DFT results

We ran OFR2 on CoPt2Pd in P4/mmm (spins up-up-down-down) and found that its magnetic moment is 0.00 μB/atom.
When Nb2CrFe3 in P63/mmc is calculated with LDA, the magnetic moment is 0.20 μB/atom.